Calculated properties

amorphous In-Ga-Zn oxide (In:Ga:Zn = 5:1:3), O atom (bonded to 2 In and 2 Zn; 3.44 Å from the defect) at an O vacancy holding two H (charge 0; as two H on metals; the missing O was bonded to 2 In and 2 Zn; nearest metals In at 2.1 Å, Zn at 2.3 Å, In at 2.4 Å, Zn at 2.6 Å and Zn at 3.7 Å); LAK on r2SCAN geometries (remark: such values missed their lab check; a learned potential made the glass); nuclear quadrupole coupling constant C_Q of ¹⁷O: -1.16 MHz
a-In-Ga-O (cation ratio In:Ga = 2:1), O atom (bonded to 1 In and 2 Ga; 2.73 Å from the defect) at an O vacancy holding one H (charge -1; as H on metal; the missing O was bonded to 1 In and 2 Ga; nearest metals In at 1.7 Å, Ga at 1.9 Å, Ga at 2.4 Å, In at 3.2 Å and Ga at 3.4 Å); HSE06 on r2SCAN geometries (remark: such values missed their lab check; a learned potential made the glass; it may ionize in a larger cell; metals trap two of the electrons, and in HSE06 such forms are almost never as stable as charge +1; the sign means little, as η is near 1); nuclear quadrupole coupling constant C_Q of ¹⁷O: 4.58 MHz
a-In-Ga-O (cation ratio In:Ga = 1:2), O atom (neighbours Ga at 1.91 Å (which has 4 O), Ga at 2.04 Å (5 O), In at 2.20 Å (6 O); 3.63 Å from the defect) at interstitial H (charge -1; as H on metal; nearest metals Ga at 1.7 Å, In at 2.1 Å, Ga at 2.5 Å, Ga at 3.1 Å and Ga at 3.4 Å); LAK on r2SCAN geometries (remark: such values missed their lab check; a learned potential made the glass; usually not the lowest form at this charge); nuclear quadrupole coupling constant C_Q of ¹⁷O: 3.75 MHz; quadrupole asymmetry parameter η: 0.56
amorphous In-Ga-Zn oxide (In:Ga:Zn = 4:1:1), O atom (bonded to 3 In and 1 Zn; 3.64 Å from the defect) at an O vacancy (charge +2; the missing O was bonded to 4 In; nearest metals In at 2.2 Å, In at 2.5 Å, In at 2.5 Å, In at 2.6 Å and In at 3.1 Å); r2SCAN (remark: such values missed their lab check; a learned potential made the glass); nuclear quadrupole coupling constant C_Q of ¹⁷O: -2.58 MHz; quadrupole asymmetry parameter η: 0.86